Crystal & Space group & Functional & Remark & Energy of mixing from SiS and GeS in the Imma structure [meV/atom] \\
\hline
ordered Si$_{0.5}$Ge$_{0.5}$S & #5 & SCAN & doubtful: it includes the strain energy of another functional's geometry & 15.56 \\